Calculated properties

a-InGaZnO₄ (low density, 5.53 g/cc), Ga atom (bonded to 4 O; 3.61 Å from the defect) at an O vacancy holding one H (charge -1; as H on metal; the missing O was bonded to 3 In and 1 Zn; nearest metals In at 1.7 Å, Zn at 2.0 Å, In at 2.5 Å, In at 2.7 Å and In at 2.8 Å) by r2SCAN (remark: such values missed their lab check; a learned potential made the glass; it may ionize in a larger cell; metals trap two of the electrons, and in HSE06 such forms are almost never as stable as charge +1) -> quadrupole coupling C_Q of ⁷¹Ga 13.4 MHz, field-gradient asymmetry η 0.81
In-Ga-O in the amorphous phase (In:Ga at. ratio 3:1), Ga atom (bonded to 4 O; 3.65 Å from the defect) at interstitial H (charge -1; as H on metal; nearest metals In at 1.8 Å, In at 2.0 Å, Ga at 2.4 Å, In at 2.9 Å and In at 3.5 Å) by LAK on r2SCAN geometries (remark: such values missed their lab check; a learned potential made the glass; usually not the lowest form at this charge; includes a lasting rearrangement of the glass) -> quadrupole coupling C_Q of ⁷¹Ga 21.8 MHz
amorphous In-Ga-Zn oxide (In:Ga:Zn = 1:2:1), Ga atom (bonded to 4 O at 1.81 to 1.89 Å) (the 2nd highest in coupling of 3 such), defect-free, quenched sample 4 by HSE06 on r2SCAN geometries (remark: such values missed their lab check; a learned potential made the glass) -> quadrupole coupling C_Q of ⁷¹Ga -13.1 MHz
amorphous In-Ga-Zn-O (In:Ga:Zn = 2:1:1), Ga atom (bonded to 4 O; 3.54 Å from the defect) at an O vacancy holding one H (charge -1; as H on metal; the missing O was bonded to 3 In and 1 Zn; nearest metals Ga at 1.6 Å, In at 1.7 Å, In at 2.4 Å, Zn at 3.0 Å and In at 3.6 Å) by HSE06 on r2SCAN geometries (remark: such values missed their lab check; a learned potential made the glass; metals trap two of the electrons, and in HSE06 such forms are almost never as stable as charge +1) -> quadrupole coupling C_Q of ⁷¹Ga -11.8 MHz
In-Ga-O in the amorphous phase (In:Ga at. ratio 2:1), Ga atom (bonded to 4 O; 3.48 Å from the defect) at an O vacancy (charge +2; the missing O was bonded to 1 In and 2 Ga; nearest metals Ga at 2.3 Å, Ga at 2.4 Å, In at 2.4 Å, Ga at 3.1 Å and Ga at 3.1 Å) by HSE06 on r2SCAN geometries (remark: such values missed their lab check; a learned potential made the glass; the structure isn't a minimum in HSE06; includes a lasting rearrangement of the glass) -> quadrupole coupling C_Q of ⁷¹Ga 19.3 MHz
non-crystalline Ga₂O₃, Ga atom (bonded to 5 O; 3.76 Å from the defect) at an O vacancy holding one H (charge -1; as H on metal; the missing O was bonded to 3 Ga; nearest metals Ga at 1.7 Å, Ga at 1.9 Å, Ga at 2.3 Å, Ga at 3.4 Å and Ga at 3.6 Å) by r2SCAN (remark: such values missed their lab check; a learned potential made the glass; metals trap two of the electrons, and in HSE06 such forms are almost never as stable as charge +1) -> quadrupole coupling C_Q of ⁷¹Ga 19.9 MHz, field-gradient asymmetry η 0.55
amorphous In-Ga-Zn oxide (In:Ga:Zn = 1:3:2), Ga atom (bonded to 4 O; 3.85 Å from the defect) at an O vacancy (charge 0; the missing O was bonded to 1 In and 2 Ga; nearest metals Ga at 1.5 Å, Ga at 1.6 Å, In at 2.7 Å, Zn at 3.3 Å and In at 3.5 Å) by HSE06 on r2SCAN geometries (remark: such values missed their lab check; a learned potential made the glass) -> quadrupole coupling C_Q of ⁷¹Ga -17.0 MHz
amorphous In-Ga-Zn-O (In:Ga:Zn = 1:4:1), Ga atom (neighbours O at 1.89, 1.94, 1.94 and 2.20 Å; H at 1.57 Å; nearest metal Ga at 2.86 Å; 1.57 Å from the defect) at an O vacancy holding two H (charge 0; as two H on metals; the missing O was bonded to 1 In and 2 Ga; nearest metals Ga at 2.1 Å, Ga at 2.4 Å, In at 2.5 Å, Ga at 2.9 Å and Ga at 3.3 Å) by HSE06 on r2SCAN geometries (remark: such values missed their lab check; a learned potential made the glass) -> quadrupole coupling C_Q of ⁷¹Ga 25.0 MHz, field-gradient asymmetry η 0.28
amorphous In-Ga-Zn oxide (In:Ga:Zn = 2:2:1), Ga atom (bonded to 4 O at 1.79 to 1.99 Å), defect-free, quenched sample 7 by r2SCAN (remark: such values missed their lab check; a learned potential made the glass) -> quadrupole coupling C_Q of ⁷¹Ga 30.6 MHz, field-gradient asymmetry η 0.71
In-Ga-O in the amorphous phase (In:Ga at. ratio 1:1), Ga atom (bonded to 4 O at 1.80 to 1.89 Å) (the higher in coupling of 2 such), melt-quench model no. 4, without defects by r2SCAN (remark: such values missed their lab check; a learned potential made the glass) -> quadrupole coupling C_Q of ⁷¹Ga -14.0 MHz, field-gradient asymmetry η 0.39
amorphous In-Ga-Zn-O (In:Ga:Zn = 1:3:6), Ga atom (bonded to 4 O; 3.54 Å from the defect) at an O vacancy (charge 0; the missing O was bonded to 1 In, 1 Ga and 1 Zn; nearest metals Ga at 1.7 Å, In at 1.8 Å, Zn at 2.5 Å, Zn at 3.3 Å and Zn at 3.5 Å) by LAK on r2SCAN geometries (remark: such values missed their lab check; a learned potential made the glass) -> quadrupole coupling C_Q of ⁷¹Ga 15.3 MHz